r2SCAN meta-GGA run on CdSiAsP in Cc (remark: signs depend on the cell's orientation) finished: piezoelectric stress coefficient (e31) = 0.08 C/m², piezoelectric stress coefficient (e32) = -0.06 C/m², piezoelectric stress coefficient (e33) = 0.00 C/m², piezoelectric stress coefficient (e35) = 0.00 C/m²
r2SCAN meta-GGA run on AlPO₄ (aluminium phosphate) in P2₁ (remark: signs depend on the cell's orientation) finished: piezoelectric stress coefficient (e34) = 0.10 C/m², piezoelectric stress coefficient (e36) = 0.10 C/m²
r²SCAN+U and HSE06 run on LiFeSiO4 in Pc (remark: signs depend on the cell's orientation) finished: piezoelectric stress coefficient (e31) = 0.08 C/m², piezoelectric stress coefficient (e32) = -0.05 C/m², piezoelectric stress coefficient (e33) = 0.05 C/m², piezoelectric stress coefficient (e35) = 0.14 C/m²
r2SCAN meta-GGA run on ordered Zr₀.₅Ti₀.₅O₂ in P1 (remark: signs depend on the cell's orientation) finished: piezoelectric stress coefficient (e31) = -0.45 C/m², piezoelectric stress coefficient (e32) = -0.51 C/m², piezoelectric stress coefficient (e33) = -0.18 C/m², piezoelectric stress coefficient (e34) = -0.05 C/m², piezoelectric stress coefficient (e35) = -0.08 C/m², piezoelectric stress coefficient (e36) = 0.35 C/m²
r2SCAN meta-GGA run on AsPO₅ in P2₁2₁2₁ (remark: signs depend on the cell's orientation) finished: piezoelectric stress coefficient (e14) = 0.10 C/m², piezoelectric stress coefficient (e25) = 0.05 C/m², piezoelectric stress coefficient (e36) = 0.05 C/m²
r²SCAN+rVV10 and r²SCAN run on AgCd₂GaSe₂S₂ in Cm (remark: signs depend on the cell's orientation) finished: piezoelectric stress coefficient (e11) = 0.08 C/m², piezoelectric stress coefficient (e12) = 0.22 C/m², piezoelectric stress coefficient (e13) = 0.00 C/m², piezoelectric stress coefficient (e15) = -0.16 C/m², piezoelectric stress coefficient (e24) = -0.07 C/m², piezoelectric stress coefficient (e26) = 0.23 C/m²
r2SCAN meta-GGA run on K₂TiF₆ (potassium fluorotitanate) in P6₃mc (remark: signs depend on the cell's orientation) finished: piezoelectric stress coefficient (e15) = 0.04 C/m², piezoelectric stress coefficient (e31) = 0.15 C/m², piezoelectric stress coefficient (e33) = 0.25 C/m²
r2SCAN meta-GGA run on Si in I-43m (remark: signs depend on the cell's orientation) finished: piezoelectric stress coefficient (e14) = 0.00 C/m²
r²SCAN+rVV10 and r²SCAN run on C₁₂H₆N₄O₂Zn in Pc (remark: signs depend on the cell's orientation) finished: piezoelectric stress coefficient (e31) = 0.01 C/m², piezoelectric stress coefficient (e32) = -0.10 C/m², piezoelectric stress coefficient (e33) = 0.06 C/m², piezoelectric stress coefficient (e35) = -0.05 C/m²
r2SCAN meta-GGA run on MgZnTi2O6 in R3 (remark: signs depend on the cell's orientation) finished: piezoelectric stress coefficient (e11) = 0.10 C/m², piezoelectric stress coefficient (e14) = -0.13 C/m², piezoelectric stress coefficient (e15) = -0.24 C/m², piezoelectric stress coefficient (e22) = -0.07 C/m², piezoelectric stress coefficient (e31) = -0.25 C/m², piezoelectric stress coefficient (e33) = -0.02 C/m²
r²SCAN+U and HSE06 run on Na₂CoGeO₄ in Pc (remark: signs depend on the cell's orientation) finished: piezoelectric stress coefficient (e31) = -0.08 C/m², piezoelectric stress coefficient (e32) = 0.07 C/m², piezoelectric stress coefficient (e33) = 0.03 C/m², piezoelectric stress coefficient (e35) = -0.27 C/m²
r2SCAN meta-GGA run on ordered AgGaSe₁.₅S₀.₅ in C2 (remark: signs depend on the cell's orientation) finished: piezoelectric stress coefficient (e14) = -0.08 C/m², piezoelectric stress coefficient (e16) = -0.15 C/m², piezoelectric stress coefficient (e21) = -0.09 C/m², piezoelectric stress coefficient (e22) = 0.07 C/m², piezoelectric stress coefficient (e23) = 0.46 C/m², piezoelectric stress coefficient (e25) = 0.14 C/m²
r2SCAN meta-GGA run on ordered In₀.₂₅Al₀.₇₅P in P4̄3m (remark: signs depend on the cell's orientation) finished: piezoelectric stress coefficient (e14) = 0.01 C/m²
r2SCAN meta-GGA run on LiAlGe in F4̄3m (remark: signs depend on the cell's orientation) finished: piezoelectric stress coefficient (e14) = 0.52 C/m²
r2SCAN meta-GGA run on Ga₃PSe₃ in Pmn2₁ (remark: signs depend on the cell's orientation) finished: piezoelectric stress coefficient (e15) = 0.24 C/m², piezoelectric stress coefficient (e24) = 0.18 C/m², piezoelectric stress coefficient (e31) = 0.14 C/m², piezoelectric stress coefficient (e32) = 0.07 C/m², piezoelectric stress coefficient (e33) = 0.03 C/m²
r²SCAN+rVV10 and r²SCAN run on AgBi₅Se₈ in F4̄3m (remark: signs depend on the cell's orientation) finished: piezoelectric stress coefficient (e14) = -0.01 C/m²